DFT-r2SCAN gives LuNiAl4 [Cmcm, No. 63] a plasma frequency ω_p of 4.50 eV, an rms electron group velocity at E_F of 6.27 ×10⁵ m/s, a ρλ of 16.5 ×10⁻¹⁶ Ω m², a minimum plasma frequency of 2.81 eV, a plasma frequency along the direction where it is highest of 5.39 eV and a ρ_0λ along the best axis of 11.9 ×10⁻¹⁶ Ω m².
DFT-r2SCAN gives LaIrCuAl5 [Imm2, No. 44] a plasma frequency ω_p of 4.47 eV, an rms electron group velocity at E_F of 6.65 ×10⁵ m/s, a ρλ of 17.2 ×10⁻¹⁶ Ω m², a minimum plasma frequency of 4.03 eV, a plasma frequency along the direction where it is highest of 4.84 eV and a ρ_0λ along the best axis of 13.5 ×10⁻¹⁶ Ω m².